crystal; symmetry; system; functional; remark; energy of formation [eV/atom]; expt.
HfSSe; No. 11; nanosheet, 1 monolayer; LDA; doubtful: it includes the strain energy of another functional's geometry; -1.46; -
Sn₂Si₆C₇Ge; No. 156; -; PBE; doubtful: it includes the strain energy of another functional's geometry; 0.30; -
TiTaGe₂; No. 38; -; PET-OMat-S (machine-learned potential); doubtful; -0.29; -
HfTiGeSi₃; No. 5; -; PBEsol; -; -0.58; -
Fe2CoNi; Cmcm; -; PET-OMat-S (machine-learned potential); -; 0.00; -
GaAl₂As₃; No. 44; -; PBE; -; -0.44; -
Fe2B; I4/mcm; -; LDA; -; -0.43; formation enthalpy -71.2 kJ/mol (tetragonal)
In₃PSb₂; No. 156; -; PET-MAD-S 1.6 (machine-learned potential); -; -0.23; -
fluorite-type CoSi2; Fm-3m; -; LDA; doubtful: it includes the strain energy of another functional's geometry; -0.51; formation enthalpy -24.6 kcal/mol, or -0.356 eV/atom (298 K)
Na₄SiGeS₅O; No. 8; -; PBE; -; -1.12; -
Pd₂GeSi; No. 26; -; PET-OMat-S (machine-learned potential); -; -0.47; -
HfSnS2Se2; Pm; -; optB88-vdW; doubtful: it includes the strain energy of another functional's geometry; -0.93; -
Cs2SnBr3I3; Fmm2; -; PBE; -; -1.20; -
Zr4CN3; Cmmm; -; PBE+SOC; doubtful: it includes the strain energy of another functional's geometry; -1.56; -
MoSSe; No. 164; -; PBE+D3(BJ); -; -0.83; -
FeB-type hafnium monosilicide; No. 62; -; SevenNet-0 (machine-learned potential); -; -0.85; formation enthalpy -34 kcal/mol (298 K, listed as formation energy)
Mo2Se3Te; Cm; sheet, 1 layer; PET-OMat-S+D3(BJ) (machine-learned potential); -; -0.46; -
α-quartz SiO2; P3221; -; revPBE; doubtful: it includes the strain energy of another functional's geometry; -2.67; formation enthalpy -910.86 kJ/mol (trigonal, 298 K)
In2AlGa2As5; P1; -; PBE+D3(BJ); doubtful: it includes the strain energy of another functional's geometry; -0.27; -
WTiTe₄; -; nanosheet; r2SCAN; doubtful: it includes the strain energy of another functional's geometry; -0.31; -
AuZnGa; No. 189; -; SevenNet-0 (machine-learned potential); -; -0.19; -
Cu₂WS₂Se₂; No. 42; nanosheet, 1 monolayer; rev-vdW-DF2; doubtful: it includes the strain energy of another functional's geometry; -0.32; -
Y₂In; No. 194; -; PBEsol; -; -0.43; -
Hf₃S₂Se₂Te₂; No. 12; -; LDA; doubtful: it includes the strain energy of another functional's geometry; -1.30; -
Ge₂Bi₃SbTe₈; No. 6; -; LDA; doubtful: it includes the strain energy of another functional's geometry; -0.15; -
GeSc₂Se₄; No. 119; -; PET-OMAD-S (machine-learned potential); -; -1.22; -
In₄TeSe₂S; No. 8; -; PBE+D3(BJ); -; -0.45; -
MgSiO₃ (magnesium metasilicate); No. 12; -; r2SCAN+D3(BJ); doubtful: it includes the strain energy of another functional's geometry; -2.92; MgSiO3 (enstatite, Pbca): formation enthalpy -1545.6 kJ/mol (298 K, assessed for consistency with phase equilibria)
Sn₄Mg₃CdO₈; -; nanosheet; r2SCAN; doubtful: it includes the strain energy of another functional's geometry; -1.65; -
CdMgZn₂S₃Se; No. 8; -; LDA; doubtful: it includes the strain energy of another functional's geometry; -0.92; -
fluorite-type Al₂Cu; No. 225; -; r2SCAN; -; -0.21; Al2Cu (θ, I4/mcm): formation enthalpy -40.2 kJ/mol
Bi₂SbAsSe₃Te₃; No. 6; -; PBE+D3; doubtful: it includes the strain energy of another functional's geometry; -0.22; -